| crystal | functional | remark | result |
|---|---|---|---|
| cubic CaO(100) on monoclinic Y₂GeO₅(101̄) | r2SCAN+rVV10 | - | work of separation 0.95 J/m²; shortest distance across 2.25 Å; interface dipole -1.56 eV |
| Bi on AlSb(110) | r2SCAN with HSE06 band edges | this method failed a lab check: a barrier's change between two contacts on one III–V crystal; this method failed a lab check: a barrier's change between two nitrides or other such compounds on Si or Ge | electron barrier 1.04 eV; hole barrier 0.54 eV |
| Ba0.5Sr0.5TiO3/BiAl0.75Y0.25O3 on KTaO3(001) | a dielectric-dependent hybrid + SOC | - | hole barrier from the first layer into the second -0.366 eV; calculated first layer's gap 3.223 eV; calculated second layer's gap 3.498 eV |
| Sn(100)/ScN(001) stack | r2SCAN+rVV10 with HSE06 band edges | - | electron barrier -0.43 eV |
| amorphous Y0.6Si0.4O1.7 on Ga2AsP | dielectric-dependent PBE0 | a learned potential made the glass; this method failed its lab check | calculated insulator gap 6.907 eV |
| I41/amd WB(001) on Immm CsS(011) | r2SCAN+rVV10 | this method failed a lab check: work of separation | work of separation 0.39 J/m² |
| CdS/In0.75Ga0.25P on InP(110) | HSE06 + SOC | this method failed a lab check: barrier for electrons | electron barrier from the first layer into the second 0.164 eV |
| Sb(0001)/SrMoO₃(110) stack | r2SCAN+rVV10 | - | work of separation 0.57 J/m²; work of adhesion (at most twice the metal's surface energy) 0.57 J/m²; contact angle 25 degrees; spacing 2.46 Å |